Simulation summary

According to DFT (r2SCAN), Li₄CuCl₅ (P2/c, No. 13) has a theoretical electronic band gap of 3.54 eV. According to DFT (r2SCAN), NaMgVO4 (Pc) has an E_form of -2.61 eV per atom.